Compound & Space group & System & Method & Remark & Result \\
\hline
OsAl & Pm-3m & F trapped at a vacancy of Al, F next to 2 Al, one Os atom moved from its own site to a site of Al & r2SCAN meta-GGA & not checked against measurements; the lone vacancy reconstructs, with one Os atom moved from its own site to a site of Al & ZPE-uncorrected E$_{bind}$(F_i–vacancy) with attraction taken as positive 3.29 eV; interstitial F–vacancy binding energy including zero-point energy (positive = attractive) 3.32 eV \\
RuSi & Pm$\bar{3}$m & bound F–vacancy pair, with the vacancy on the Ru site,, F coordinated by 3 Si and 1 Ru & RPBE on rescaled r2SCAN geometries & not checked against measurements & ZPE-uncorrected E$_{bind}$(F_i–vacancy) with attraction taken as positive 2.74 eV; trapping energy of interstitial fluorine at the vacancy (positive if trapping is favourable, including r2SCAN zero-point energy) 2.77 eV \\
TaC & Fm-3m & F trapped at a vacancy of C, F next to 6 Ta and 12 C & PBEsol on rescaled r2SCAN geometries & not checked against measurements & ZPE-uncorrected E$_{bind}$(F_i–vacancy) with attraction taken as positive 4.63 eV; trapping energy of interstitial fluorine at the vacancy (positive if trapping is favourable, including r2SCAN zero-point energy) 4.66 eV \\
TiSi$_{2}$ & Cmcm & bound F–vacancy pair, with the vacancy on the Ti site,, F with 1 Si in its coordination shell, host Si pushed out of the lattice sites & r2SCAN meta-GGA & not checked against measurements & ZPE-uncorrected E$_{bind}$(F_i–vacancy) with attraction taken as positive 1.75 eV; interstitial F–vacancy binding energy including zero-point energy (positive = attractive) 1.76 eV \\
Al$_{3}$Ru$_{2}$ & I4/mmm & bound F–vacancy pair, with the vacancy on the Ru site,, F coordinated by 5 Al & r2SCAN meta-GGA & not checked against measurements & ZPE-uncorrected E$_{bind}$(F_i–vacancy) with attraction taken as positive 3.15 eV; interstitial F–vacancy binding energy including zero-point energy (positive = attractive) 3.16 eV \\